InP, Cd_{In} defect, charge -1, atom: P with 3 In at 2.53 Å and 1 Cd at 2.55 Å, 2.5 Å from the defect by r²SCAN => ground-state partial charge on phosphorus from Bader analysis -0.81 e, Bader charge difference Δq of P (defective minus pristine crystal) 0.01 e
P-for-Mo substitution in amorphous MoN, mean of the per-site values by r²SCAN (remark: a learned potential made the glass) => electrons lost by P according to Bader charge analysis 1.23 e, Bader atomic volume of P 10.4 Å^3, magnetic moment on P 0 μ_B, shortest interatomic distance from P 1.69 Å